Relaxed structures from a DFT study of these cases:
- N on Si's site with added H near the interface of Si4O5N2 on Si(001)
- N on Si's site near the interface of Si4O5N2 on Si(001)

They can include metastable forms and reference structures, such as a clean host or a free molecule. Learned potentials proposed many of the starting structures, and made any amorphous part.

A periodic cell (H7N23O54Si153, charge -2), relaxed in r2SCAN:
237
Lattice="11.5491 0 0 0 11.5491 0 -0.5436 -0.5228 28.8671" pbc="T T T"
O 10.916 7.3 0.152
O 0.403 11.342 0.29
O 3.313 11.316 0.321
Si 10.308 11.419 0.494
Si 2.2 3.556 0.629
Si 9.305 3.846 0.569
O 5.159 6.024 0.585
Si 4.584 7.536 0.645
Si 4.958 11.257 0.622
Si 5.202 3.286 0.812
Si 9.474 7.449 0.999
Si 2.285 7.578 1.013
Si 1.853 11.343 1.116
Si 9.572 1.787 1.808
O 5.58 8.073 1.816
Si 5.48 5.232 2.032
Si 1.804 5.513 2.015
Si 9.563 9.576 1.96
Si 5.497 1.461 2.125
Si 1.847 1.824 2.217
Si 9.383 5.516 2.227
Si 5.551 9.661 2.282
Si 1.829 9.414 2.374
Si 7.596 1.709 3.264
Si 11.368 1.846 3.408
Si 11.415 5.545 3.422
Si 7.398 5.59 3.422
Si 7.63 9.64 3.395
Si 3.66 5.541 3.505
Si 11.352 9.44 3.511
Si 3.707 1.712 3.622
Si 3.704 9.548 3.733
Si 7.514 3.632 4.742
Si 7.513 7.593 4.713
Si 7.6 -0.08 4.824
Si 11.372 7.482 4.812
Si 11.381 11.431 4.782
Si 3.719 3.666 4.92
Si 11.399 3.689 4.857
Si 3.713 7.494 4.875
Si 3.657 11.431 5.044
Si 9.427 7.51 6.143
Si 5.664 3.64 6.231
Si 1.765 3.658 6.242
Si 9.441 3.681 6.166
Si 1.752 7.51 6.191
Si 5.654 7.529 6.192
Si 5.671 11.4 6.223
Si 9.499 11.422 6.197
Si 1.686 11.412 6.255
Si 1.729 9.451 7.541
Si 9.469 9.455 7.518
Si 5.652 1.728 7.609
Si 1.749 1.752 7.621
Si 9.491 1.773 7.574
Si 1.766 5.602 7.586
Si 5.67 5.598 7.566
Si 9.444 5.606 7.55
Si 5.632 9.455 7.558
Si 3.702 1.714 8.937
Si 7.58 1.717 8.944
Si 3.718 5.601 8.929
Si 11.38 5.602 8.941
Si -0.166 9.454 8.919
Si 3.666 9.463 8.884
Si 7.559 9.457 8.912
Si -0.154 1.743 8.979
Si 7.561 5.599 8.962
Si 3.704 3.641 10.273
Si 7.538 3.636 10.275
Si -0.146 3.662 10.312
Si -0.137 7.555 10.293
Si 3.684 7.563 10.271
Si 7.56 7.556 10.292
Si -0.131 11.348 10.342
Si 3.689 11.342 10.307
Si 7.588 11.346 10.332
Si 5.624 -0.166 11.649
Si 9.451 3.578 11.615
Si 5.618 3.676 11.639
Si 5.613 7.641 11.62
Si 9.495 7.565 11.643
Si 1.797 3.626 11.664
Si 1.779 7.514 11.689
Si 1.802 11.312 11.736
Si 9.514 11.28 11.733
Si 9.461 5.559 12.82
Si 5.5 5.683 12.872
Si 5.561 1.746 13.02
Si 9.448 1.677 13.047
Si 1.776 5.543 13.009
Si 1.761 1.71 13.081
Si 1.885 9.395 13.149
Si 5.696 9.533 13.085
Si 9.604 9.373 13.189
Si 7.504 5.755 14.027
Si -0.249 5.291 14.202
Si -0.195 1.556 14.432
Si 7.482 1.7 14.377
Si 3.7 5.76 14.389
Si 3.681 1.847 14.471
Si 3.848 9.412 14.531
Si 7.63 9.584 14.51
Si 0.025 9.111 14.6
Si 7.296 3.842 15.271
Si 7.587 7.514 15.586
Si 3.759 -0.113 15.79
Si 11.226 3.463 15.783
Si 3.566 3.863 15.783
Si 0.062 6.915 15.788
Si -0.136 11.155 15.82
Si 7.644 -0.041 16.049
Si 3.732 7.541 15.952
Si 9.039 3.82 16.718
Si 5.605 4.477 16.78
Si 9.534 7.023 16.763
N 1.129 6.103 16.866
Si 5.785 6.829 16.884
Si 1.769 0.162 17.017
H 1.728 1.663 16.982
Si 1.524 4.457 16.957
Si 5.582 -0.041 17.299
N 9.221 5.372 17.422
Si 9.705 -0.077 17.453
H 1.281 7.338 17.741
O 8.284 2.711 17.754
O 1.161 8.288 18.157
O 5.346 10.138 18.234
O 6.046 3.976 18.331
N 5.644 1.359 18.412
N 9.71 7.594 18.427
O 10.241 1.101 18.509
O 1.856 3.844 18.483
O 6.257 7.005 18.478
O 9.455 10.225 18.466
Si 6.886 2.614 18.582
Si 9.622 5.965 18.942
Si 1.822 0.02 19.359
Si 9.369 8.921 19.413
O 11.026 5.382 19.493
N 3.541 -0.052 19.622
Si 1.714 8.507 19.627
O 3.346 8.727 19.596
Si 4.383 9.971 19.556
Si 4.518 1.368 19.752
N 1.018 1.572 19.92
Si 1.887 3.137 19.945
Si 7.089 7.082 19.857
Si 10.846 1.373 20.006
N 7.777 8.676 20.025
O 7.381 2.35 20.099
N 8.414 5.921 20.137
N 1.167 10.121 20.127
N 3.457 2.599 20.498
O 1.281 7.159 20.562
O 7.513 -0.274 20.816
Si 0.41 5.752 20.761
O 10.349 9.081 20.762
O 5.376 9.729 20.821
O 10.565 0.081 20.94
O 10.107 2.556 20.856
H 6.101 6.875 20.921
O 1.329 4.372 20.953
Si 6.982 9.764 21.057
Si 7.009 1.222 21.22
Si -0.152 10.271 21.19
N 5.327 1.223 21.328
Si 8.994 5.669 21.718
Si 3.831 1.697 22.019
N 10.733 5.917 22.018
H 2.808 0.647 22.056
Si 9.234 2.692 22.236
O 8.627 4.185 22.259
O 7.966 1.687 22.445
O 8.091 6.707 22.583
O 7.291 9.298 22.604
O 0.443 10.421 22.715
Si 7.22 7.843 23.307
O 5.633 7.442 23.37
O 10.172 2.428 23.528
O 3.931 2.091 23.616
H 1.343 4.871 23.667
Si 10.954 6.195 23.695
O 10.792 7.78 24.067
Si 0.989 10.927 24.17
O 2.508 -0.041 24.344
H 7.075 4.422 24.314
N 0.855 5.493 24.299
O 3.22 8.11 24.339
O 9.663 5.566 24.474
O 0.067 0.595 24.697
Si 4.702 7.532 24.684
Si 3.577 1.073 24.874
Si 10.469 1.697 24.929
N 7.827 7.777 24.918
N 0.877 9.514 25.135
N 7.113 4.977 25.159
Si 8.386 6.118 25.304
Si 10.903 8.783 25.336
O 4.906 0.297 25.399
O 4.598 6.047 25.373
O 9.785 9.943 25.429
Si 2.191 8.526 25.544
O 9.189 0.947 25.591
N 5.371 8.639 25.82
Si 1.348 5.572 25.949
O 10.945 2.834 25.966
Si 7.053 8.852 26.032
N 7.265 10.573 26.019
O 3.033 1.978 26.106
Si 5.737 5.165 26.157
O 1.813 7.099 26.22
Si 8.892 11.041 26.235
O 2.48 4.495 26.385
Si 5.918 -0.061 26.634
O 10.878 7.942 26.716
O 2.956 9.401 26.657
N 5.102 3.692 26.782
N 8.866 6.181 26.935
Si 3.405 3.305 26.995
N 0.005 5.281 26.994
Si 4.449 9.118 27.171
O 6.482 1.315 27.283
Si -0.399 3.644 27.338
O 6.294 6.049 27.413
Si 10.457 6.534 27.413
O 7.446 8.401 27.552
O 9.228 11.032 27.828
Si 6.084 2.769 27.915
Si 7.626 6.814 27.944
N 5.097 10.557 27.871
O 0.734 2.847 28.162
O 4.371 7.898 28.213
O 9.912 3.629 28.346
O 7.45 3.446 28.455
H 1.223 7.295 28.524
N 3.197 2.989 28.71

A periodic cell (H7N23O54Si153, charge -2), relaxed in r2SCAN:
237
Lattice="11.5491 0 0 0 11.5491 0 -0.5436 -0.5228 28.8671" pbc="T T T"
O 10.905 7.302 0.155
O 0.385 11.345 0.284
O 3.293 11.317 0.311
Si 10.289 11.421 0.489
Si 2.191 3.554 0.63
Si 9.293 3.847 0.575
O 5.139 6.02 0.581
Si 4.561 7.531 0.641
Si 4.937 11.251 0.619
Si 5.194 3.284 0.816
Si 9.46 7.447 0.999
Si 2.26 7.582 1.006
Si 1.834 11.345 1.11
Si 9.55 1.786 1.808
O 5.549 8.071 1.818
Si 5.458 5.234 2.032
Si 1.775 5.516 2.006
Si 9.538 9.579 1.955
Si 5.474 1.456 2.125
Si 1.825 1.824 2.215
Si 9.357 5.518 2.23
Si 5.522 9.659 2.281
Si 1.804 9.416 2.369
Si 7.57 1.712 3.262
Si 11.344 1.848 3.407
Si 11.388 5.545 3.424
Si 7.37 5.599 3.421
Si 7.601 9.644 3.39
Si 3.628 5.551 3.494
Si 11.325 9.444 3.508
Si 3.682 1.717 3.621
Si 3.674 9.554 3.731
Si 7.476 3.64 4.737
Si 7.481 7.6 4.712
Si 7.569 -0.077 4.82
Si 11.341 7.485 4.81
Si 11.352 11.435 4.781
Si 3.676 3.679 4.907
Si 11.358 3.688 4.862
Si 3.681 7.501 4.871
Si 3.627 11.436 5.043
Si 9.394 7.512 6.14
Si 1.728 3.666 6.24
Si 5.615 3.664 6.212
Si 9.393 3.679 6.172
Si 1.72 7.518 6.189
Si 5.621 7.544 6.19
Si 5.639 11.412 6.221
Si 9.466 11.422 6.192
Si 1.656 11.418 6.254
Si 9.403 5.61 7.55
Si 1.699 9.458 7.54
Si 9.438 9.457 7.514
Si 1.703 1.761 7.619
Si 5.593 1.758 7.586
Si 9.432 1.764 7.577
Si 1.728 5.611 7.583
Si 5.629 5.613 7.559
Si 5.602 9.47 7.561
Si 3.657 1.73 8.936
Si 7.497 1.728 8.931
Si 3.679 5.616 8.927
Si 11.34 5.613 8.938
Si 3.634 9.475 8.886
Si 7.531 9.469 8.912
Si 11.35 9.46 8.913
Si 11.342 1.754 8.967
Si 7.515 5.611 8.959
Si 7.479 -0.184 10.323
Si 11.352 -0.186 10.322
Si 7.521 3.644 10.264
Si -0.188 3.671 10.302
Si 3.666 3.658 10.273
Si -0.179 7.566 10.292
Si 3.64 7.575 10.275
Si 7.521 7.567 10.292
Si 3.631 11.356 10.307
Si 5.603 3.625 11.613
Si 9.427 3.65 11.629
Si 5.569 7.626 11.624
Si 9.452 7.606 11.642
Si 9.414 -0.145 11.667
Si 1.752 3.64 11.655
Si 1.736 7.532 11.693
Si 1.734 11.334 11.714
Si 5.528 11.292 11.7
Si 5.584 5.637 12.816
Si 9.526 5.62 12.866
Si 5.58 1.687 12.999
Si 1.762 5.554 13.002
Si 1.743 1.725 13.069
Si 9.468 1.762 13.06
Si 1.741 9.429 13.134
Si 9.384 9.52 13.057
Si 5.487 9.422 13.211
Si 7.543 5.769 14.037
Si -0.2 5.543 14.312
Si 3.761 5.522 14.259
Si 3.701 1.673 14.415
Si 7.497 1.707 14.366
Si -0.258 9.413 14.395
Si -0.165 1.774 14.48
Si 7.496 9.588 14.516
Si 3.554 9.204 14.703
Si 7.417 3.841 15.269
Si -0.082 7.458 15.595
Si 7.484 7.524 15.611
Si 3.745 3.65 15.697
Si -0.194 -0.216 15.789
Si 3.705 -0.232 15.829
Si -0.139 3.717 15.876
Si 7.612 -0.031 16.04
Si 3.521 7.021 16.061
Si 9.162 3.879 16.727
Si 9.503 7.127 16.728
Si 5.707 4.406 16.762
Si 1.734 0.185 17.023
H 1.755 1.686 16.998
Si 1.98 4.515 16.993
N 2.326 6.184 16.976
Si 5.722 6.756 16.957
Si 5.577 -0.054 17.301
N 9.289 5.46 17.386
Si 9.686 -0.01 17.461
H 1.548 7.387 17.732
O 8.369 2.771 17.759
O 1.21 8.243 18.183
O 5.382 10.125 18.25
O 6.098 3.942 18.334
N 5.685 1.35 18.408
N 9.708 7.672 18.403
O 10.265 1.143 18.525
O 2.058 3.815 18.505
O 6.271 6.946 18.511
O 9.435 10.29 18.473
Si 6.962 2.593 18.569
Si 9.685 6.046 18.911
Si 1.846 0.03 19.361
O 11.115 5.488 19.437
Si 9.362 8.976 19.408
N 3.57 -0.041 19.607
O 3.384 8.732 19.596
Si 4.413 9.982 19.567
Si 1.753 8.508 19.656
Si 4.566 1.371 19.76
N 1.062 1.59 19.928
Si 7.131 7.07 19.87
Si 10.888 1.404 20.013
Si 1.961 3.136 19.969
N 7.779 8.681 20.025
O 7.459 2.301 20.079
N 8.483 5.938 20.115
N 1.194 10.123 20.131
N 3.51 2.586 20.546
O 1.329 7.185 20.62
O 7.564 -0.297 20.839
Si 0.454 5.774 20.761
O 10.35 9.117 20.753
O 5.389 9.747 20.845
O 10.604 0.109 20.941
O 10.161 2.589 20.869
O 1.357 4.382 20.932
H 6.156 6.848 20.942
Si 6.996 9.756 21.076
Si 7.067 1.202 21.22
Si -0.133 10.288 21.189
N 5.386 1.211 21.328
Si 9.028 5.671 21.705
Si 3.89 1.662 22.037
N 10.763 5.907 22.009
H 2.9 0.581 22.064
Si 9.27 2.706 22.239
O 8.642 4.191 22.245
O 8.014 1.687 22.442
O 8.118 6.706 22.569
O 7.3 9.283 22.618
O 0.452 10.426 22.716
Si 7.231 7.823 23.308
O 5.644 7.421 23.368
O 10.198 2.445 23.537
O 3.961 2.071 23.627
H 1.348 4.852 23.679
Si 10.966 6.184 23.694
O 10.8 7.768 24.063
Si 0.99 10.925 24.177
O 2.509 -0.043 24.35
H 7.079 4.405 24.314
N 0.861 5.48 24.304
O 3.225 8.095 24.333
O 9.669 5.556 24.466
O 0.069 0.593 24.709
Si 4.707 7.516 24.68
Si 3.583 1.062 24.884
Si 10.469 1.695 24.935
N 7.834 7.759 24.918
N 0.879 9.506 25.132
N 7.117 4.962 25.157
Si 8.393 6.1 25.304
Si 10.905 8.774 25.333
O 4.905 0.28 25.409
O 4.601 6.03 25.366
O 9.786 9.934 25.424
Si 2.194 8.518 25.537
O 9.181 0.938 25.572
N 5.375 8.623 25.817
O 10.925 2.829 25.982
Si 1.348 5.566 25.956
Si 7.056 8.838 26.028
N 7.263 10.56 26.016
O 3.031 1.972 26.108
Si 5.739 5.15 26.154
O 1.812 7.094 26.218
Si 8.89 11.034 26.227
O 2.481 4.49 26.389
Si 5.919 -0.076 26.643
O 2.961 9.396 26.644
O 10.874 7.934 26.713
N 5.101 3.68 26.782
N 8.868 6.166 26.935
Si 3.403 3.299 26.999
N 0.005 5.277 27.001
Si 4.45 9.105 27.167
O 6.479 1.301 27.291
Si -0.406 3.642 27.35
O 6.293 6.038 27.409
Si 10.455 6.529 27.417
O 7.448 8.389 27.548
O 9.219 11.035 27.82
Si 6.08 2.759 27.919
Si 7.624 6.801 27.941
N 5.094 10.542 27.875
O 0.732 2.838 28.159
O 4.36 7.884 28.205
O 7.451 3.44 28.444
O 9.916 3.638 28.371
H 1.203 7.31 28.517
N 3.191 2.986 28.712

A periodic cell (H7N23O54Si153, charge -1, net moment 1 μB), relaxed in r2SCAN:
237
Lattice="11.5491 0 0 0 11.5491 0 -0.5436 -0.5228 28.8671" pbc="T T T"
O 10.916 7.3 0.16
O 0.4 11.338 0.294
O 3.311 11.314 0.325
Si 10.305 11.416 0.495
Si 2.197 3.551 0.632
Si 9.304 3.845 0.57
O 5.157 6.02 0.587
Si 4.581 7.532 0.646
Si 4.955 11.254 0.622
Si 5.199 3.281 0.813
Si 9.473 7.446 1.002
Si 2.282 7.573 1.014
Si 1.85 11.339 1.117
Si 9.569 1.784 1.808
O 5.572 8.067 1.824
Si 5.476 5.227 2.032
Si 1.8 5.508 2.018
Si 9.558 9.573 1.961
Si 5.493 1.456 2.127
Si 1.843 1.819 2.218
Si 9.381 5.512 2.23
Si 5.546 9.656 2.282
Si 1.824 9.408 2.374
Si 7.592 1.704 3.262
Si 11.363 1.842 3.408
Si 11.41 5.539 3.426
Si 7.394 5.585 3.421
Si 7.624 9.634 3.393
Si 3.656 5.537 3.506
Si 11.346 9.436 3.511
Si 3.701 1.707 3.623
Si 3.698 9.544 3.733
Si 7.506 3.626 4.74
Si 7.505 7.588 4.71
Si 7.592 -0.086 4.82
Si 11.364 7.477 4.812
Si 11.373 11.427 4.781
Si 3.712 3.66 4.92
Si 11.389 3.682 4.86
Si 3.707 7.49 4.873
Si 3.649 11.426 5.044
Si 9.418 7.504 6.139
Si 5.657 3.634 6.229
Si 1.757 3.652 6.241
Si 9.428 3.672 6.168
Si 1.744 7.505 6.188
Si 5.647 7.524 6.189
Si 5.664 11.395 6.22
Si 9.489 11.415 6.193
Si 1.677 11.406 6.252
Si 9.433 5.6 7.546
Si 1.718 9.445 7.537
Si 9.458 9.449 7.513
Si 1.737 1.746 7.619
Si 5.643 1.72 7.608
Si 9.473 1.761 7.575
Si 1.757 5.598 7.582
Si 5.662 5.593 7.56
Si 5.624 9.45 7.554
Si 3.691 1.708 8.932
Si 3.709 5.595 8.922
Si 11.368 5.596 8.934
Si 11.371 9.449 8.912
Si 3.656 9.459 8.877
Si 7.548 9.451 8.909
Si -0.169 1.737 8.971
Si 7.563 1.704 8.955
Si 7.55 5.593 8.958
Si 3.693 3.635 10.265
Si 7.529 3.632 10.273
Si -0.162 3.656 10.301
Si -0.154 7.55 10.284
Si 3.672 7.558 10.261
Si 7.549 7.551 10.287
Si -0.15 11.343 10.332
Si 3.673 11.335 10.301
Si 7.572 11.329 10.344
Si 1.782 3.612 11.646
Si 9.441 3.574 11.611
Si 5.608 3.659 11.631
Si 5.598 7.635 11.612
Si 9.481 7.56 11.639
Si 5.598 -0.181 11.657
Si 1.765 7.511 11.672
Si 1.781 11.319 11.721
Si 9.506 11.281 11.737
Si 9.453 5.555 12.815
Si 5.516 5.672 12.852
Si 5.559 1.735 13.021
Si 9.445 1.681 13.049
Si 1.743 5.534 12.977
Si 1.747 1.709 13.076
Si 1.84 9.397 13.123
Si 5.678 9.511 13.099
Si 9.579 9.369 13.184
Si 7.502 5.745 14.031
Si -0.262 5.295 14.204
Si 3.679 5.673 14.329
Si -0.199 1.571 14.439
Si 7.48 1.694 14.377
Si 3.674 1.828 14.456
Si 3.785 9.466 14.514
Si 7.613 9.588 14.52
Si 0 9.134 14.592
Si 7.304 3.833 15.277
Si 7.589 7.512 15.583
Si 3.747 -0.098 15.817
Si 11.229 3.48 15.793
Si 3.568 3.828 15.78
Si 0.079 6.938 15.764
Si 3.847 7.497 15.82
Si -0.144 11.171 15.824
Si 7.641 -0.039 16.057
Si 9.044 3.824 16.73
Si 5.606 4.443 16.788
N 1.256 6.16 16.772
Si 9.546 7.027 16.78
Si 1.55 4.483 16.944
Si 5.822 6.788 16.935
Si 1.753 0.184 17.028
H 1.716 1.684 16.976
Si 5.587 -0.042 17.31
N 9.231 5.38 17.43
Si 9.704 -0.07 17.465
H 1.349 7.396 17.708
O 8.29 2.716 17.76
O 1.216 8.329 18.124
O 5.347 10.132 18.233
O 6.046 3.965 18.338
N 5.651 1.357 18.414
N 9.721 7.601 18.436
O 10.245 1.109 18.511
O 1.873 3.883 18.476
O 6.275 6.99 18.506
O 9.452 10.226 18.466
Si 6.895 2.606 18.593
Si 9.629 5.971 18.956
Si 1.828 0.037 19.366
Si 9.374 8.93 19.425
O 11.043 5.393 19.482
N 3.547 -0.045 19.617
Si 1.726 8.525 19.622
O 3.359 8.731 19.594
Si 4.391 9.98 19.565
Si 4.523 1.375 19.758
N 1.024 1.594 19.91
Si 1.899 3.157 19.939
Si 7.105 7.082 19.895
Si 10.852 1.387 20.01
N 7.783 8.68 20.036
O 7.389 2.348 20.106
N 8.426 5.921 20.148
N 1.172 10.132 20.12
N 3.467 2.611 20.491
O 1.278 7.175 20.534
O 7.519 -0.269 20.822
Si 0.417 5.764 20.762
O 10.359 9.092 20.764
O 5.384 9.737 20.825
O 10.579 0.091 20.938
O 10.108 2.565 20.858
O 1.342 4.389 20.945
H 6.103 6.876 20.942
Si 6.989 9.77 21.072
Si 7.014 1.224 21.233
Si -0.141 10.281 21.197
N 5.33 1.229 21.33
Si 9.006 5.673 21.737
H 2.805 0.666 22.048
Si 3.835 1.709 22.025
N 10.745 5.925 22.019
Si 9.242 2.696 22.247
O 8.634 4.189 22.266
O 7.971 1.693 22.453
O 8.098 6.722 22.578
O 7.296 9.304 22.614
O 0.458 10.427 22.713
Si 7.224 7.848 23.32
O 5.639 7.446 23.373
O 10.183 2.427 23.53
O 3.937 2.095 23.618
H 1.317 4.83 23.69
Si 10.964 6.2 23.704
O 10.802 7.782 24.073
Si 0.998 10.93 24.176
O 2.518 -0.038 24.34
H 7.08 4.416 24.322
N 0.862 5.494 24.303
O 3.225 8.111 24.34
O 9.662 5.57 24.466
O 0.075 0.597 24.7
Si 4.706 7.532 24.689
Si 3.583 1.076 24.878
Si 10.476 1.698 24.936
N 7.834 7.777 24.925
N 0.883 9.517 25.137
N 7.116 4.977 25.163
Si 8.39 6.116 25.311
Si 10.909 8.787 25.344
O 4.912 0.301 25.402
O 4.601 6.045 25.374
O 9.79 9.945 25.431
Si 2.196 8.527 25.546
O 9.194 0.949 25.594
N 5.376 8.637 25.825
O 10.953 2.839 25.966
Si 1.351 5.574 25.956
Si 7.057 8.852 26.04
N 7.268 10.573 26.022
O 3.033 1.979 26.107
Si 5.739 5.164 26.16
O 1.813 7.101 26.221
Si 8.895 11.043 26.237
O 2.481 4.496 26.391
Si 5.923 -0.061 26.638
O 10.881 7.945 26.724
O 2.96 9.402 26.659
N 5.103 3.691 26.786
N 8.871 6.18 26.939
Si 3.406 3.305 26.998
N 0.008 5.283 27.001
Si 4.453 9.116 27.175
O 6.487 1.314 27.288
Si -0.399 3.646 27.342
O 6.296 6.049 27.416
Si 10.461 6.536 27.419
O 7.45 8.4 27.559
O 9.227 11.033 27.831
Si 6.084 2.767 27.918
Si 7.628 6.812 27.947
N 5.099 10.557 27.875
O 0.728 2.844 28.169
O 4.372 7.898 28.219
O 9.907 3.629 28.344
O 7.445 3.448 28.465
H 1.22 7.291 28.525
N 3.195 2.986 28.713

A periodic cell (H7N23O54Si153, charge -1, net moment 1 μB), relaxed in r2SCAN:
237
Lattice="11.5491 0 0 0 11.5491 0 -0.5436 -0.5228 28.8671" pbc="T T T"
O 10.913 7.301 0.156
O 0.393 11.342 0.293
O 3.302 11.316 0.32
Si 10.297 11.418 0.491
Si 2.196 3.553 0.634
Si 9.299 3.846 0.573
O 5.149 6.02 0.587
Si 4.571 7.531 0.646
Si 4.946 11.25 0.621
Si 5.197 3.281 0.816
Si 9.468 7.446 0.999
Si 2.271 7.579 1.011
Si 1.843 11.343 1.115
Si 9.56 1.785 1.808
O 5.557 8.068 1.828
Si 5.467 5.23 2.034
Si 1.788 5.513 2.015
Si 9.548 9.576 1.957
Si 5.483 1.455 2.128
Si 1.834 1.822 2.22
Si 9.37 5.516 2.231
Si 5.533 9.658 2.282
Si 1.815 9.413 2.374
Si 7.581 1.71 3.263
Si 11.352 1.847 3.408
Si 11.398 5.543 3.427
Si 7.383 5.594 3.421
Si 7.612 9.641 3.39
Si 3.643 5.547 3.502
Si 11.336 9.441 3.509
Si 3.692 1.714 3.624
Si 3.686 9.553 3.735
Si 7.49 3.636 4.739
Si 7.492 7.597 4.71
Si 7.579 -0.079 4.82
Si 11.352 7.483 4.81
Si 11.363 11.432 4.78
Si 3.692 3.673 4.915
Si 11.37 3.686 4.863
Si 3.694 7.5 4.873
Si 3.639 11.436 5.047
Si 9.405 7.51 6.138
Si 1.739 3.664 6.241
Si 5.634 3.657 6.22
Si 9.406 3.675 6.174
Si 1.731 7.516 6.188
Si 5.634 7.542 6.19
Si 5.652 11.412 6.225
Si 9.478 11.42 6.191
Si 1.666 11.418 6.254
Si 9.414 5.608 7.548
Si 1.708 9.456 7.538
Si 9.447 9.455 7.511
Si 1.715 1.759 7.619
Si 5.615 1.751 7.601
Si 9.446 1.759 7.58
Si 1.739 5.61 7.582
Si 5.642 5.611 7.56
Si 5.614 9.467 7.559
Si 3.669 1.729 8.933
Si 3.69 5.613 8.924
Si 11.35 5.61 8.934
Si 3.644 9.475 8.881
Si 7.543 9.466 8.911
Si 11.359 9.46 8.91
Si 7.525 1.721 8.953
Si 11.356 1.752 8.969
Si 7.528 5.608 8.959
Si 7.537 3.648 10.273
Si -0.177 3.672 10.302
Si 3.679 3.655 10.269
Si -0.171 7.564 10.285
Si 3.653 7.575 10.267
Si 7.531 7.566 10.289
Si 7.498 11.348 10.341
Si -0.185 11.358 10.323
Si 3.643 11.355 10.302
Si 1.765 3.635 11.649
Si 5.613 3.622 11.61
Si 9.443 3.65 11.637
Si 5.579 7.626 11.619
Si 9.464 7.603 11.639
Si 1.748 -0.208 11.71
Si 9.44 -0.156 11.688
Si 1.746 7.531 11.679
Si 5.533 11.294 11.701
Si 5.595 5.635 12.805
Si 9.527 5.626 12.873
Si 5.58 1.69 13.001
Si 1.79 5.555 12.987
Si 1.749 1.727 13.071
Si 9.469 1.762 13.067
Si 1.771 9.427 13.117
Si 9.399 9.498 13.078
Si 5.502 9.424 13.203
Si 7.542 5.767 14.041
Si -0.166 5.488 14.3
Si 3.781 5.517 14.254
Si 3.702 1.677 14.416
Si 7.495 1.706 14.369
Si -0.209 9.453 14.403
Si -0.164 1.77 14.48
Si 7.499 9.598 14.523
Si 3.573 9.222 14.69
Si 7.399 3.84 15.271
Si -0.228 7.433 15.532
Si 7.434 7.529 15.603
Si 3.732 3.654 15.699
Si -0.19 -0.2 15.816
Si 3.71 -0.224 15.828
Si -0.157 3.696 15.892
Si 7.61 -0.025 16.048
Si 3.501 7.029 16.034
Si 9.134 3.871 16.737
Si 5.691 4.402 16.772
Si 9.412 7.116 16.775
N 2.219 6.221 16.87
Si 1.746 0.203 17.026
H 1.778 1.704 16.987
Si 1.949 4.528 16.973
Si 5.693 6.749 16.979
Si 5.573 -0.052 17.306
N 9.249 5.451 17.402
Si 9.673 -0.013 17.476
H 1.504 7.405 17.684
O 8.352 2.758 17.757
O 1.172 8.267 18.131
O 5.373 10.124 18.243
O 6.091 3.942 18.338
N 5.673 1.35 18.407
N 9.691 7.662 18.419
O 10.252 1.14 18.53
O 2.057 3.859 18.496
O 6.264 6.945 18.518
O 9.419 10.276 18.471
Si 6.948 2.587 18.578
Si 9.664 6.03 18.932
Si 1.837 0.042 19.359
O 11.099 5.471 19.431
Si 9.345 8.974 19.425
O 3.355 8.736 19.545
N 3.559 -0.04 19.603
Si 1.722 8.52 19.612
Si 4.394 9.979 19.556
Si 4.554 1.372 19.763
N 1.053 1.607 19.91
Si 7.114 7.064 19.89
Si 10.88 1.412 20.019
Si 1.958 3.154 19.957
N 7.763 8.675 20.034
O 7.448 2.297 20.083
N 8.465 5.93 20.129
N 1.172 10.13 20.104
N 3.503 2.595 20.532
O 1.303 7.193 20.568
O 7.539 -0.301 20.835
Si 0.441 5.778 20.754
O 10.342 9.121 20.755
O 5.365 9.731 20.835
O 10.604 0.115 20.944
O 10.148 2.594 20.871
O 1.353 4.394 20.922
H 6.13 6.84 20.952
Si 6.971 9.753 21.082
Si 7.053 1.2 21.228
Si -0.136 10.292 21.189
N 5.371 1.213 21.328
Si 9.02 5.671 21.722
Si 3.877 1.675 22.038
N 10.758 5.912 22.006
H 2.873 0.607 22.056
Si 9.261 2.705 22.247
O 8.633 4.191 22.255
O 8.006 1.683 22.444
O 8.111 6.718 22.566
O 7.279 9.287 22.622
O 0.468 10.422 22.706
Si 7.224 7.827 23.318
O 5.641 7.417 23.373
O 10.193 2.444 23.539
O 3.958 2.076 23.627
H 1.321 4.818 23.69
Si 10.968 6.188 23.695
O 10.805 7.772 24.063
Si 0.997 10.924 24.173
O 2.515 -0.043 24.345
H 7.079 4.405 24.32
N 0.863 5.482 24.301
O 3.227 8.099 24.337
O 9.664 5.561 24.457
O 0.071 0.59 24.693
Si 4.706 7.517 24.687
Si 3.586 1.063 24.887
Si 10.476 1.694 24.937
N 7.835 7.763 24.922
N 0.882 9.508 25.131
N 7.117 4.966 25.16
Si 8.393 6.103 25.307
Si 10.908 8.777 25.335
O 4.911 0.285 25.409
O 4.599 6.033 25.377
O 9.789 9.936 25.424
Si 2.196 8.519 25.54
O 9.19 0.94 25.581
N 5.377 8.625 25.821
O 10.946 2.826 25.978
Si 1.35 5.566 25.954
Si 7.058 8.841 26.034
N 7.268 10.563 26.02
O 3.034 1.971 26.111
Si 5.74 5.152 26.16
O 1.811 7.094 26.217
Si 8.895 11.035 26.23
O 2.48 4.488 26.389
Si 5.924 -0.072 26.643
O 10.878 7.936 26.715
O 2.961 9.394 26.652
N 5.103 3.681 26.786
N 8.872 6.168 26.937
Si 3.405 3.299 26.999
N 0.008 5.276 27.001
Si 4.452 9.107 27.171
O 6.486 1.304 27.293
Si -0.401 3.641 27.348
O 6.296 6.038 27.415
Si 10.46 6.53 27.417
O 7.451 8.39 27.554
O 9.226 11.032 27.824
Si 6.083 2.759 27.92
Si 7.628 6.802 27.943
N 5.098 10.546 27.876
O 0.729 2.839 28.171
O 4.368 7.89 28.216
O 9.911 3.633 28.357
O 7.447 3.442 28.459
H 1.21 7.303 28.523
N 3.193 2.985 28.715
